First-principles data

formula & symmetry & case & functional & result \\
\hline
AgPbCuHgTe4 & I-4 & - & hybrid DFT (HSE06) & calculated band gap Eg 0.00 eV \\
N₂O₁₄S₃ & Cc & - & evGW0 & calculated band gap Eg 7.70 eV \\
AgMg₂Sc(110) & Fm3̄m & slab: large & RPBE & RPBE adsorption energy of H -0.61 eV \\
ScAsSe & P4/nmm & - & DFT (r2SCAN) & mass per unit volume 5.62 g/cc; energy relative to the most stable decomposition products 59 meV atom⁻¹; cohesive energy 4.52 eV/atom; density of states at the Fermi level 0.12 per eV per atom \\
V₃Cr₂O₁₂ & Pbcn & - & DFT (r2SCAN) & formation enthalpy -2.22 eV/atom \\
InTaO4 & Cmmm & - & hybrid DFT (HSE06) & calculated band gap Eg 4.14 eV \\
Ni₄CaB(202̄1) & P6/mmm & non-spin-polarized & DFT-PBEsol & surface energy per unit area 2.01 J/m² \\
Pd₅S₂(100) & C2/c & - & RPBE & RPBE adsorption energy of H -0.09 eV \\
Pd₆ThLa & P4/mmm & - & DFT (r2SCAN) & bulk modulus K 132 GPa \\
Sn₃Ti₂(111) & Cmce & - & DFT (r2SCAN) & surface energy per unit area 1.05 J/m² \\
Y2MoO5 & Pnma & - & hybrid DFT (HSE06) & magnetization M 0.00 μB per atom \\
Ag2HgGeTe4 & I-4 & - & r²SCAN+rVV10 & bulk modulus K 46 GPa \\